compound & space group & method & result \\
\hline
Cu3GeSeS3 & Cm & r2SCAN & 44 component of the elastic stiffness tensor in Voigt notation 45.0 GPa; 55 component of the elastic stiffness tensor in Voigt notation 45.4 GPa; 66 component of the elastic stiffness tensor in Voigt notation 18.5 GPa; 15 component of the elastic stiffness tensor in Voigt notation -0.5 GPa; 25 component of the elastic stiffness tensor in Voigt notation 0.0 GPa; 35 component of the elastic stiffness tensor in Voigt notation -0.8 GPa \\
Nb3MoCo2 & Fmm2 & r2SCAN & 44 component of the elastic stiffness tensor in Voigt notation 87.3 GPa; 55 component of the elastic stiffness tensor in Voigt notation 78.0 GPa; 66 component of the elastic stiffness tensor in Voigt notation 81.3 GPa \\
TiNi & P31m & r2SCAN & 11 component of the elastic stiffness tensor in Voigt notation 218 GPa; 12 component of the elastic stiffness tensor in Voigt notation 141 GPa; 13 component of the elastic stiffness tensor in Voigt notation 138 GPa; 33 component of the elastic stiffness tensor in Voigt notation 197 GPa; 44 component of the elastic stiffness tensor in Voigt notation 49.7 GPa; 15 component of the elastic stiffness tensor in Voigt notation -10.7 GPa \\
AgCuF$_{6}$ & R-3, No. 148 & r2SCAN & 15 component of the elastic stiffness tensor in Voigt notation -9.3 GPa \\
HfTi2Rh3 & P4/mmm & r2SCAN & 11 component of the elastic stiffness tensor in Voigt notation 251 GPa; 12 component of the elastic stiffness tensor in Voigt notation 173 GPa; 13 component of the elastic stiffness tensor in Voigt notation 155 GPa; 33 component of the elastic stiffness tensor in Voigt notation 328 GPa; 44 component of the elastic stiffness tensor in Voigt notation 51.2 GPa; 66 component of the elastic stiffness tensor in Voigt notation 53.4 GPa \\
MnFe$_{2}$Ge$_{3}$ & Cmmm, No. 65 & r2SCAN & 44 component of the elastic stiffness tensor in Voigt notation 56.4 GPa; 55 component of the elastic stiffness tensor in Voigt notation 49.7 GPa; 66 component of the elastic stiffness tensor in Voigt notation 77.2 GPa \\
Sc2MgRh4Al & P4/mmm & r2SCAN & 11 component of the elastic stiffness tensor in Voigt notation 259 GPa; 12 component of the elastic stiffness tensor in Voigt notation 114 GPa; 13 component of the elastic stiffness tensor in Voigt notation 103 GPa; 33 component of the elastic stiffness tensor in Voigt notation 264 GPa; 44 component of the elastic stiffness tensor in Voigt notation 73.3 GPa; 66 component of the elastic stiffness tensor in Voigt notation 83.5 GPa \\
Zr$_{3}$Fe$_{8}$Ga & R3m, No. 160 & r2SCAN & 11 component of the elastic stiffness tensor in Voigt notation 248 GPa; 12 component of the elastic stiffness tensor in Voigt notation 92.9 GPa; 13 component of the elastic stiffness tensor in Voigt notation 81.4 GPa; 33 component of the elastic stiffness tensor in Voigt notation 258 GPa; 44 component of the elastic stiffness tensor in Voigt notation 65.0 GPa; 14 component of the elastic stiffness tensor in Voigt notation -12.9 GPa \\
C$_{14}$H$_{26}$NiO$_{6}$ & P-1, No. 2 & r²SCAN+rVV10 & 11 component of the elastic stiffness tensor in Voigt notation 31.4 GPa; 12 component of the elastic stiffness tensor in Voigt notation 9.3 GPa; 13 component of the elastic stiffness tensor in Voigt notation 8.9 GPa; 22 component of the elastic stiffness tensor in Voigt notation 17.8 GPa; 23 component of the elastic stiffness tensor in Voigt notation 9.5 GPa; 33 component of the elastic stiffness tensor in Voigt notation 18.0 GPa \\
NdPdGe$_{2}$ & Cmcm, No. 63 & r2SCAN & 11 component of the elastic stiffness tensor in Voigt notation 129 GPa; 12 component of the elastic stiffness tensor in Voigt notation 88.7 GPa; 13 component of the elastic stiffness tensor in Voigt notation 63.0 GPa; 22 component of the elastic stiffness tensor in Voigt notation 158 GPa; 23 component of the elastic stiffness tensor in Voigt notation 87.7 GPa; 33 component of the elastic stiffness tensor in Voigt notation 153 GPa \\
CdSO4 & Cmcm & r2SCAN & 44 component of the elastic stiffness tensor in Voigt notation 26.9 GPa; 55 component of the elastic stiffness tensor in Voigt notation 45.9 GPa; 66 component of the elastic stiffness tensor in Voigt notation 20.6 GPa \\
Ba$_{6}$Au$_{5}$ & Immm, No. 71 & r2SCAN & 44 component of the elastic stiffness tensor in Voigt notation 9.5 GPa; 55 component of the elastic stiffness tensor in Voigt notation 18.2 GPa; 66 component of the elastic stiffness tensor in Voigt notation 9.6 GPa \\
Zn$_{5}$Al$_{2}$S$_{8}$ & I-4m2, No. 119 & r2SCAN & 11 component of the elastic stiffness tensor in Voigt notation 115 GPa; 12 component of the elastic stiffness tensor in Voigt notation 27.5 GPa; 13 component of the elastic stiffness tensor in Voigt notation 53.1 GPa; 33 component of the elastic stiffness tensor in Voigt notation 92.8 GPa; 44 component of the elastic stiffness tensor in Voigt notation 48.7 GPa; 66 component of the elastic stiffness tensor in Voigt notation 22.6 GPa \\
TiSbTe$_{4}$ & C2/m, No. 12 & r²SCAN+rVV10 & 11 component of the elastic stiffness tensor in Voigt notation 45.0 GPa; 12 component of the elastic stiffness tensor in Voigt notation 20.2 GPa; 13 component of the elastic stiffness tensor in Voigt notation 28.0 GPa; 22 component of the elastic stiffness tensor in Voigt notation 63.1 GPa; 23 component of the elastic stiffness tensor in Voigt notation 28.9 GPa; 33 component of the elastic stiffness tensor in Voigt notation 59.0 GPa \\
ZrSnO$_{4}$ & I-4m2, No. 119 & r2SCAN & 11 component of the elastic stiffness tensor in Voigt notation 320 GPa; 12 component of the elastic stiffness tensor in Voigt notation 98.0 GPa; 13 component of the elastic stiffness tensor in Voigt notation 136 GPa; 33 component of the elastic stiffness tensor in Voigt notation 230 GPa; 44 component of the elastic stiffness tensor in Voigt notation 25.8 GPa; 66 component of the elastic stiffness tensor in Voigt notation 37.3 GPa \\
MgTi$_{4}$S$_{8}$ & C2/m, No. 12 & r2SCAN & 11 component of the elastic stiffness tensor in Voigt notation 152 GPa; 12 component of the elastic stiffness tensor in Voigt notation 35.2 GPa; 13 component of the elastic stiffness tensor in Voigt notation 21.9 GPa; 22 component of the elastic stiffness tensor in Voigt notation 150 GPa; 23 component of the elastic stiffness tensor in Voigt notation 23.0 GPa; 33 component of the elastic stiffness tensor in Voigt notation 73.8 GPa \\
double perovskite LiSm$_{2}$IrO$_{6}$ & - & r2SCAN & 44 component of the elastic stiffness tensor in Voigt notation 89.6 GPa; 55 component of the elastic stiffness tensor in Voigt notation 59.0 GPa; 66 component of the elastic stiffness tensor in Voigt notation 67.6 GPa; 15 component of the elastic stiffness tensor in Voigt notation 11.4 GPa; 25 component of the elastic stiffness tensor in Voigt notation -2.0 GPa; 35 component of the elastic stiffness tensor in Voigt notation -5.1 GPa \\
Zn3WN4 & Pmn21 & r2SCAN & 11 component of the elastic stiffness tensor in Voigt notation 257 GPa; 12 component of the elastic stiffness tensor in Voigt notation 123 GPa; 13 component of the elastic stiffness tensor in Voigt notation 107 GPa; 22 component of the elastic stiffness tensor in Voigt notation 253 GPa; 23 component of the elastic stiffness tensor in Voigt notation 105 GPa; 33 component of the elastic stiffness tensor in Voigt notation 276 GPa \\
SrYAuSi$_{3}$ & Fmmm, No. 69 & r2SCAN & 11 component of the elastic stiffness tensor in Voigt notation 205 GPa; 12 component of the elastic stiffness tensor in Voigt notation 38.8 GPa; 13 component of the elastic stiffness tensor in Voigt notation 66.2 GPa; 22 component of the elastic stiffness tensor in Voigt notation 118 GPa; 23 component of the elastic stiffness tensor in Voigt notation 42.2 GPa; 33 component of the elastic stiffness tensor in Voigt notation 199 GPa \\
CaCo$_{2}$Mn$_{4}$O$_{12}$ & P1, No. 1 & r²SCAN+U+rVV10 & 44 component of the elastic stiffness tensor in Voigt notation 20.2 GPa; 55 component of the elastic stiffness tensor in Voigt notation 19.6 GPa; 66 component of the elastic stiffness tensor in Voigt notation 130 GPa; 14 component of the elastic stiffness tensor in Voigt notation 0.6 GPa; 15 component of the elastic stiffness tensor in Voigt notation -3.5 GPa; 16 component of the elastic stiffness tensor in Voigt notation -0.9 GPa \\
epsilon-cobalt metal & P4$_{1}$32, No. 213 & r2SCAN & 11 component of the elastic stiffness tensor in Voigt notation 286 GPa; 12 component of the elastic stiffness tensor in Voigt notation 186 GPa; 44 component of the elastic stiffness tensor in Voigt notation 96.8 GPa \\
C2H5Li2NO6S & Pna21 & r²SCAN+rVV10 & 44 component of the elastic stiffness tensor in Voigt notation 24.6 GPa; 55 component of the elastic stiffness tensor in Voigt notation 14.8 GPa; 66 component of the elastic stiffness tensor in Voigt notation 14.5 GPa \\
Y2RuPd & P4/mmm & r2SCAN & 11 component of the elastic stiffness tensor in Voigt notation 197 GPa; 12 component of the elastic stiffness tensor in Voigt notation 50.1 GPa; 13 component of the elastic stiffness tensor in Voigt notation 76.8 GPa; 33 component of the elastic stiffness tensor in Voigt notation 161 GPa; 44 component of the elastic stiffness tensor in Voigt notation 38.5 GPa; 66 component of the elastic stiffness tensor in Voigt notation 39.0 GPa \\
SrNi$_{3}$Si$_{2}$ & P6$_{3}$/mmc, No. 194 & r2SCAN & 11 component of the elastic stiffness tensor in Voigt notation 208 GPa; 12 component of the elastic stiffness tensor in Voigt notation 126 GPa; 13 component of the elastic stiffness tensor in Voigt notation 44.6 GPa; 33 component of the elastic stiffness tensor in Voigt notation 170 GPa; 44 component of the elastic stiffness tensor in Voigt notation 43.9 GPa \\
LiErO$_{2}$ & P2$_{1}$/c, No. 14 & r2SCAN & 44 component of the elastic stiffness tensor in Voigt notation 63.2 GPa; 55 component of the elastic stiffness tensor in Voigt notation 63.7 GPa; 66 component of the elastic stiffness tensor in Voigt notation 56.4 GPa; 15 component of the elastic stiffness tensor in Voigt notation 43.1 GPa; 25 component of the elastic stiffness tensor in Voigt notation 2.0 GPa; 35 component of the elastic stiffness tensor in Voigt notation 29.2 GPa \\
CaCuIn & P-62m & r2SCAN & 11 component of the elastic stiffness tensor in Voigt notation 95.4 GPa; 12 component of the elastic stiffness tensor in Voigt notation 31.4 GPa; 13 component of the elastic stiffness tensor in Voigt notation 45.7 GPa; 33 component of the elastic stiffness tensor in Voigt notation 68.6 GPa; 44 component of the elastic stiffness tensor in Voigt notation 37.4 GPa \\
CaPt$_{2}$O$_{6}$ & P-31m, No. 162 & r2SCAN & 11 component of the elastic stiffness tensor in Voigt notation 225 GPa; 12 component of the elastic stiffness tensor in Voigt notation 129 GPa; 13 component of the elastic stiffness tensor in Voigt notation 75.3 GPa; 33 component of the elastic stiffness tensor in Voigt notation 96.8 GPa; 44 component of the elastic stiffness tensor in Voigt notation 47.8 GPa; 15 component of the elastic stiffness tensor in Voigt notation 7.4 GPa \\
Ba$_{2}$In$_{6}$Sn & P-3m1, No. 164 & r2SCAN & 11 component of the elastic stiffness tensor in Voigt notation 61.8 GPa; 12 component of the elastic stiffness tensor in Voigt notation 26.1 GPa; 13 component of the elastic stiffness tensor in Voigt notation 26.2 GPa; 33 component of the elastic stiffness tensor in Voigt notation 66.1 GPa; 44 component of the elastic stiffness tensor in Voigt notation 20.9 GPa; 14 component of the elastic stiffness tensor in Voigt notation -2.4 GPa \\
Ag$_{6}$SnF$_{12}$ & R-3, No. 148 & r2SCAN & 11 component of the elastic stiffness tensor in Voigt notation 75.9 GPa; 12 component of the elastic stiffness tensor in Voigt notation 54.9 GPa; 13 component of the elastic stiffness tensor in Voigt notation 53.6 GPa; 33 component of the elastic stiffness tensor in Voigt notation 81.9 GPa; 44 component of the elastic stiffness tensor in Voigt notation 8.5 GPa; 14 component of the elastic stiffness tensor in Voigt notation 0.4 GPa \\
La4Au & I4/m & r2SCAN & 11 component of the elastic stiffness tensor in Voigt notation 40.0 GPa; 12 component of the elastic stiffness tensor in Voigt notation 22.8 GPa; 13 component of the elastic stiffness tensor in Voigt notation 18.0 GPa; 33 component of the elastic stiffness tensor in Voigt notation 60.2 GPa; 44 component of the elastic stiffness tensor in Voigt notation 18.5 GPa; 66 component of the elastic stiffness tensor in Voigt notation 15.6 GPa \\
RhTe (rhodium monotelluride) & P2$_{1}$/c, No. 14 & r2SCAN & 44 component of the elastic stiffness tensor in Voigt notation 70.2 GPa; 55 component of the elastic stiffness tensor in Voigt notation 58.2 GPa; 66 component of the elastic stiffness tensor in Voigt notation 55.6 GPa; 15 component of the elastic stiffness tensor in Voigt notation 29.1 GPa; 25 component of the elastic stiffness tensor in Voigt notation 4.8 GPa; 35 component of the elastic stiffness tensor in Voigt notation 15.6 GPa \\
Ba$_{2}$OF$_{2}$ & Ibam, No. 72 & r2SCAN & 44 component of the elastic stiffness tensor in Voigt notation 10.2 GPa; 55 component of the elastic stiffness tensor in Voigt notation 22.5 GPa; 66 component of the elastic stiffness tensor in Voigt notation 8.0 GPa \\